Simulation summary

AuAlSe2 (P-3m1, no. 164) was studied in DFT-PBEsol (remark: without LO-TO splitting), where its maximum zone-center phonon frequency (no LO-TO splitting) equals 299 1/cm.
Within PET-OMat-S (machine-learned potential), Sn5Si3C2 (Cm) (remark: without LO-TO splitting) is found to have a maximum zone-center phonon frequency (no LO-TO splitting) of 962 1/cm.
Within DFT (LDA), ordered Zr0.5Hf0.5O2 (Pmmn, no. 59) (remark: without LO-TO splitting) is found to have a maximum zone-center phonon frequency (no LO-TO splitting) of 675 1/cm.
Within EAM (force field), CoNi7Al8 (Pmmm, no. 47) (remark: without LO-TO splitting) is found to have a maximum zone-center phonon frequency (no LO-TO splitting) of 396 1/cm.